DFT results

| Compound | Symmetry | Case | Functional | Result |
|---|---|---|---|---|
| MnFeNi₂ | Pmmm, No. 47 | ε_biax = +2% in the (001) plane, all other strains zero | DFT-PBEsol | average DOS within approximately ±0.4 eV of the Fermi level 0.952 states/eV per atom; maximum spin magnetic moment on a single atom 2.886 Bohr magnetons; E_strain 12.07 meV/atom; average in-plane stress (tensile positive) 8.930 GPa |
| W₄As₃Te₂I₃ | Pm, No. 6 | - | PBE+D3(BJ) | average DOS within approximately ±0.4 eV of the Fermi level 0.482 states/eV per atom |
| TiCoSi | Pnma | on the lattice of ScCoSi | DFT-PBE | average DOS within approximately ±0.4 eV of the Fermi level 0.879 states/eV per atom |
| α-SnO | P4/nmm, No. 129 | input geometry: Cmca, form 2 | DFT (LDA) | average DOS within approximately ±0.4 eV of the Fermi level 0.055 states/eV per atom |